Computed values

Task: estimate the GGA-PBEsol result for a CuInP2S6-type monolayer of CuBiP2Se6 in its polar form (the polar form is taken with its dipole pointing up, doped by two symmetric gates, carriers at 300 K, atoms held fixed, steps are vacuum above minus below, each extrapolated to the plane midway between the outermost atoms) (remark: not checked against measurements).
Answer: potential step at a hole density of 10×10¹³ cm⁻² 308.9 mV, potential step at a hole density of 3×10¹³ cm⁻² 322.6 mV, potential step at a hole density of 1×10¹³ cm⁻² 324.4 mV, ΔV (undoped) 324.5 mV, electrostatic potential step Δφ at a 2D electron density of 1×10¹³ cm⁻² 313.2 mV and electrostatic potential step Δφ at a 2D electron density of 3×10¹³ cm⁻² 300.0 mV

Task: estimate the r2SCAN+rVV10 result for a CuInP2S6-type monolayer of CuGaP2Se6 in its polar form (the polar form is taken with its dipole pointing up, doped by two symmetric gates, carriers at 300 K, atoms held fixed, steps are vacuum above minus below, each extrapolated to the plane midway between the outermost atoms) (remark: not checked against measurements).
Answer: potential step at a hole density of 10×10¹³ cm⁻² 384.5 mV, potential step at a hole density of 3×10¹³ cm⁻² 380.5 mV, potential step at a hole density of 1×10¹³ cm⁻² 371.0 mV, ΔV (undoped) 360.9 mV, electrostatic potential step Δφ at a 2D electron density of 1×10¹³ cm⁻² 351.3 mV and electrostatic potential step Δφ at a 2D electron density of 3×10¹³ cm⁻² 334.5 mV